Computed values

Crystal & Space group & Case & Functional & Remark & Result \\
\hline
Sn2Ge9Si & P3m1 & Al substituting for Sn (site 1 of 2), 1 in 8 & GGA-PBEsol & doubtful: the moment doesn't fit the electron count, so bands are partly filled on this k-mesh & net magnetic moment of the simulation cell (spin only) 0.524 Bohr magnetons; maximum spin magnetic moment on a single atom 0.024 Bohr magnetons \\
monoclinic GdMnSb₂O₈ & P2, #3 & - & optB86b-vdW+U+SOC & - & density of states within about 0.4 eV of the Fermi energy 0.121 states/eV per atom; maximum spin magnetic moment on a single atom 6.803 Bohr magnetons; maximum absolute local orbital moment 0.033 Bohr magnetons \\
WV2O5N & Cmm2 & close pair & BLYP & - & density of states within about 0.4 eV of the Fermi energy 0.483 states/eV per atom; spin polarisation of the electronic states near the Fermi level 85.02 %; net magnetic moment of the simulation cell (spin only) 5.959 Bohr magnetons; maximum spin magnetic moment on a single atom 1.497 Bohr magnetons \\
monoclinic SbTeBr & C2/m, #12 & Bi incorporated on the Te sublattice (Bi_Te), 1 in 12 & r2SCAN+D3(BJ) & - & unit cell dimension a 15.01 angstrom; b 4.170 angstrom; c lattice constant 7.215 angstrom; mean distance between the dopant and its 3 nearest neighbours 2.992 angstrom; volume change per atom -0.275 % \\
orthorhombic UO₂Br & Cmcm, #63 & - & r2SCAN+D3(BJ) & - & calculated energy band gap 0.35 eV \\
tetragonal ScIrCoB₂ & I-4m2, #119 & - & r²SCAN & - & unit cell dimension a 3.624 angstrom; c lattice constant 8.559 angstrom \\
orthorhombic Pt₅NiCu₆ & Immm, #71 & (001)-oriented surface, 11.4 Å film & PET-OMat-S (machine-learned potential) & - & surface energy γ 1.71 J/m² \\
Hf2TaSSe5 & - & Nb substituting for Ta in a sheet, 1 in 5 & HSE06 & doubtful: the cells may differ in a second way, such as a distortion that only some of them made, so their differences needn't come from the stated change & ΔE_sub -0.30 eV \\
rhombohedral Pd₃S₂ & R32, #155 & - & LDA & doubtful: it includes the strain energy of another functional's geometry & enthalpy of formation -0.34 eV per atom \\
Ir₂RhAl₈ & - & (001)-oriented slab, about 11 Å thick (on the ordered crystal's own axes), with Pt for the outermost Al & SG4 & - & calculated energy band gap 0.00 eV \\
tetragonal GaAl₄As₄Sb & I-4m2, #119 & (100)-oriented surface, 8.2 Å film & GGA-PBEsol & - & electron affinity χ 4.28 eV \\
orthorhombic SrIn₂Bi & Pmmn, #59 & (100)-oriented surface, 9.7 Å film & r2SCAN+SOC & - & density of states within about 0.2 eV of the Fermi energy 0.363 states/eV per atom \\
monoclinic Ba₂V₃O₉ & P2₁, #4 & - & TASK & - & maximum spin magnetic moment on a single atom 1.092 Bohr magnetons \\
tetragonal Hf₄Fe₂PdPtSb₄ & I-4, #82 & - & vdW-DF3-opt2 & doubtful & harmonic average of the effective mass of holes over crystal directions 1.264 mₑ \\
orthorhombic Fe₅Ga & Cmmm, #65 & - & OFR2 & - & calculated energy band gap 0.00 eV \\
rhombohedral Zr₃V₂C₅ & R-3m, #166 & Hf incorporated on the Zr sublattice (Hf_Zr) (site 2 of 2), 1 in 12 & GGA-PBEsol & doubtful: the cell isn't fully relaxed & density of states within about 0.4 eV of the Fermi energy 0.382 states/eV per atom \\
V2AlC MAX phase & P63/mmc & Mn substituting for Al, 1 in 8 & mBEEF & - & density of states within about 0.4 eV of the Fermi energy 0.561 states/eV per atom; spin polarisation of the electronic states near the Fermi level -4.49 %; net magnetic moment of the simulation cell (spin only) 2.023 Bohr magnetons; maximum spin magnetic moment on a single atom 3.668 Bohr magnetons \\
tetragonal Nb₅Mo & P4/mmm, #123 & Ti incorporated on the Nb sublattice (Ti_Nb) (site 1 of 3), 1 in 20 & r²SCAN & - & unit cell dimension a 3.255 angstrom; c lattice constant 9.908 angstrom; mean distance between the dopant and its 8 nearest neighbours 2.843 angstrom; volume change per atom -0.187 % \\
trigonal VWAl & P3m1, #156 & - & vdW-DF-C09 & doubtful: it includes the strain energy of another functional's geometry & enthalpy of formation -0.12 eV per atom \\
trigonal ordered HfSe₁.₅Te₀.₅ & P3m1, #156 & - & HSE06+D3(BJ) & - & density of states within about 0.4 eV of the Fermi energy 0.104 states/eV per atom \\
orthorhombic Nb₂W₂Mo & Fmm2, #42 & (110)-oriented surface, 6.5 Å film & GGA-PBEsol & - & electron work function 4.06 eV \\
La2Rh3Ge & R-3m & - & GGA-PBEsol & - & density of states within about 0.4 eV of the Fermi energy 0.531 states/eV per atom \\
rhombohedral ScInTe₂ & R3m, #160 & - & r2SCAN+SOC & doubtful: the average over energy may be far from the value at the Fermi level itself, and can even change the other way & density of states within about 0.4 eV of the Fermi energy 0.234 states/eV per atom \\
InGa4As3Sb2 & R3m & (11-20) surface, 4.2 Å film & SG4 & doubtful: it includes the strain energy of another functional's geometry & surface energy γ 0.45 J/m² \\